Simulation summary

We ran PBE on hexagonal TiIn [No. 187] and found that its density of states within about 0.2 eV of the Fermi level is 1.269 states/eV per atom, its mean Fermi velocity is 2.689 10⁵ m/s, its spin polarisation near the Fermi level is -33.00 % and its largest spin moment on one atom is 0.339 μB.
We ran r2SCAN on trigonal InScO₃ [No. 156] and found that its volume is 11.8 Å³ per atom.
We ran PBEsol on the (010) surface of BiSeI [Pnma] (6.3 Å film) (remark: doubtful: it includes the strain energy of another functional's geometry) and found that its surface energy is 0.37 J/m².
We ran PBE on the (1 0 0) face of tetragonal SnCd₂F₆ [No. 139] (4.0 Å film) and found that its ionization potential is 5.98 eV.
When the (0 1 0) face of orthorhombic InGaAlAs₃ [No. 44] (6.2 Å film) is calculated with HSE06@PBE, the calculated band gap is 0.88 eV.
When orthorhombic arsenic nitride [No. 36] is calculated with HSE06@PBE, the calculated band gap is 2.14 eV.
We ran SevenNet-l3i5 (machine-learned potential) on the (100) surface of TiBrCl [P4/nmm] (9.2 Å film) (remark: doubtful: the cells may differ in a second way, such as a distortion that only some of them made, so their differences needn't come from the stated change) and found that its surface energy is -0.25 J/m².
When cubic titanium(IV) sulfide [No. 227] is calculated with HSE06, the calculated smallest direct gap is 0.260 eV.
When the (010) surface of HfPtSi [Pnma] (3.9 Å film) is calculated with SevenNet-l3i5 (machine-learned potential), the surface energy is 1.73 J/m².
When the (0 0 1) face of α-magnesium hydride (15.0 Å film) is calculated with PBE, the distance between the film's outermost nuclei is 13.79 Å and the shortest distance between two atoms is 1.834 Å.
When tetragonal NaAgSc₂Te₃Se [No. 123] is calculated with PET-MAD-S 1.6 (machine-learned potential), the volume is 25.7 Å³ per atom.
We ran r2SCAN on the (0 0 1) face of cubic iridium monosilicide [No. 198] (4.7 Å film) and found that its surface energy is 1.37 J/m².
We ran PBEsol on tetragonal Fe₃Co₄ [No. 107] and found that its density of states within about 0.4 eV of the Fermi level is 0.959 states/eV per atom, its spin polarisation near the Fermi level is -58.60 % and its largest spin moment on one atom is 2.636 μB.
When As substituting for Se in trigonal ordered AlSe₀.₂₅S₀.₇₅ [No. 156] (1 in 4) is calculated with optB88-vdW, the calculated gap between filled and empty levels is 0.000 eV.
We ran PBEsol on the (1 1 0) face of rocksalt lanthanum monotelluride [No. 225] (9.0 Å film) and found that its work function is 2.94 eV.
When rock-salt AgCl [Fm-3m] is calculated with r2SCAN, the lattice constant a is 5.541 Å. Experimentally, AgCl (Fm-3m) has a = 5.55 Å (cubic).